DFT results

According to HSE, Sn substituting for Ca in K2NiF4-type Ca2SiO4 (space group I4/mmm) (1 in 10) has a computed largest Eg near the Fermi energy of 4.863 eV and a computed electronic gap between occupied and empty levels of 4.863 eV.